DFT results

HISS gives the point defect Mo$_{i}$ in monoclinic HfO$_{2}$ (total magnetic moment 2 μB for q = +2 and 1 μB for q = +1, metastable configuration at q = +1) (remark: such values missed their lab check) a ΔE$_{rel}$ at q = +2, initial geometry q = +1 of 0.96 eV, a Huang–Rhys factor S for relaxation in charge state +2 from the geometry of charge state +1 of 23, an effective vibrational energy ħΩ of the charge +2 state along the +2/+1 configuration coordinate of 34 meV, a ΔE$_{rel}$ at q = +1, initial geometry q = +2 of 0.94 eV, a Huang–Rhys factor S for relaxation in charge state +1 from the geometry of charge state +2 of 23 and an effective vibrational energy ħΩ of the charge +1 state along the +2/+1 configuration coordinate of 33 meV.
HISS gives interstitial Pt in α-quartz SiO2 (P3221) (net spin 1 μB at charge -1 and 0 μB at charge -2, in a metastable form at charge -1) (remark: one charge is never the lowest (negative U); such values missed their lab check) a ΔE$_{rel}$ at q = -1, initial geometry q = -2 of 1.00 eV, a Huang–Rhys factor S for relaxation in charge state -1 from the geometry of charge state -2 of 41, an effective vibrational energy ħΩ of the charge -1 state along the -1/-2 configuration coordinate of 18 meV, a ΔE$_{rel}$ at q = -2, initial geometry q = -1 of 1.10 eV, a Huang–Rhys factor S for relaxation in charge state -2 from the geometry of charge state -1 of 47 and an effective vibrational energy ħΩ of the charge -2 state along the -1/-2 configuration coordinate of 17 meV.